Relaxed structures from a DFT study of Ni(CH2CHCH2)2 adsorbed on Ni-terminated δ-Ni2Si(100) (axes b < a < c) precovered with 2.9 N(CH3)2 per nm²

They can include metastable forms and reference structures, such as a clean host or a free molecule. Learned potentials proposed many of the starting structures, and made any amorphous part.

A slab (C6H18N3Ni48Si24), relaxed in rev-vdW-DF2 with the first 32 atoms held:
99
Lattice="10.2355 0 0 -0.551 10.2207 0 0 0 27.5" pbc="T T F"
Ni 0.311 1.679 6
Ni 7.85 4.234 6
Ni 5.154 6.789 6
Ni 2.457 9.344 6
Ni 4.737 0.949 6.646
Ni 2.041 3.504 6.646
Ni 9.58 6.059 6.646
Ni 6.883 8.614 6.646
Si 9.008 0.055 6.872
Si 6.311 2.61 6.872
Si 3.615 5.165 6.872
Si 0.918 7.72 6.872
Si 2.542 1.332 7.232
Si -0.155 3.887 7.232
Si 7.384 6.443 7.232
Si 4.687 8.998 7.232
Ni 8.507 2.226 7.459
Ni 5.81 4.782 7.459
Ni 3.114 7.337 7.459
Ni 0.417 9.892 7.459
Ni 6.777 0.401 8.104
Ni 4.081 2.956 8.104
Ni 1.384 5.511 8.104
Ni 8.923 8.067 8.104
Ni 0.762 2.154 8.508
Ni 8.3 4.709 8.508
Ni 5.604 7.264 8.508
Ni 2.907 9.819 8.508
Ni 9.268 0.329 9.154
Ni 6.571 2.884 9.154
Ni 3.874 5.439 9.154
Ni 1.178 7.994 9.154
Si 4.995 1.214 9.324
Si 2.307 3.771 9.338
Si 9.825 6.332 9.338
Si 7.131 8.879 9.392
Si 8.738 2.477 9.77
Si 6.035 5.039 9.793
Si 3.362 7.576 9.755
Si 0.659 10.131 9.787
Ni 2.79 1.587 9.918
Ni 0.083 4.132 9.901
Ni 7.616 6.694 9.964
Ni 4.919 9.244 9.98
Ni 7.195 0.822 10.528
Ni 1.77 5.925 10.495
Ni 4.536 3.444 10.569
Ni 9.312 8.51 10.584
Ni 0.365 1.717 11.025
Ni 7.889 4.318 10.998
Ni 5.245 6.849 11.046
Ni 2.529 9.377 11.054
Ni 4.742 0.915 11.555
Ni 2.026 3.467 11.569
Ni 9.538 6.055 11.591
Ni 6.84 8.577 11.678
Si 8.979 0.026 12.119
Ni 3.104 7.257 12.084
Si 0.884 7.658 12.081
Ni 8.507 2.253 12.152
Si 6.243 2.573 12.158
Si -0.146 3.9 12.224
Ni 0.428 9.883 12.2
Si 2.561 1.302 12.254
Ni 5.779 4.751 12.317
Si 3.553 5.055 12.256
Si 7.441 6.481 12.392
Si 4.611 9.015 12.496
Ni 6.848 0.478 12.849
Ni 4.043 2.884 12.91
Ni 1.367 5.492 12.857
Ni 9.019 8.155 13.075
N 6.76 5.629 13.878
H 8.28 4.15 14.064
H 5.239 7.064 14.241
N 4.381 9.176 14.251
H 2.69 7.96 14.477
H 6.269 10.15 14.553
C 7.596 4.732 14.691
C 5.905 6.399 14.793
N 9.296 8.253 14.872
H 5.34 0.913 15.036
H 0.155 6.452 14.979
C 3.169 8.827 14.96
H 2.427 9.656 14.97
C 5.213 10.11 14.974
H 8.425 10.159 15.119
H 6.942 4.028 15.233
H 8.178 5.317 15.422
H 5.301 5.702 15.398
H 6.536 7.011 15.468
C -0.137 7.304 15.614
C 8.99 9.411 15.688
H 0.779 7.779 16.019
H 3.404 8.561 16.009
H 5.402 9.754 16.008
H -0.317 9.892 16.062
H 9.536 6.91 16.487
H 8.4 9.116 16.582
